First-principles data

tetragonal CaPd$_{2}$Zn$_{2}$ [I4/mmm, No. 139], (100) surface plane, 4.1 Å film; DFT-HSE06; average DOS within approximately ±0.2 eV of the Fermi level: 0.329 states/eV per atom